amorphous InGaZnO<sub>4</sub> with 6.9 OH/nm², gain peak (mostly the O-H stretch of hydrogen-bonded OH bonded to Ga and In; the higher in wavenumber of 2 such) in the infrared difference spectrum (after less before, reacting groups only, field normal to the surface, 20 cm-1 line width) of the step O-H* + O-WF5* → (O)2WF4* + HF (earlier: WF6 binds at O-H and loses F as HF), 1.2 nm² cell; r2SCAN+rVV10 (remark: such values missed their lab check in r2SCAN+rVV10; one small patch, and a learned potential made the glass; the product may have lower forms); harmonic vibrational frequency: 3576 1/cm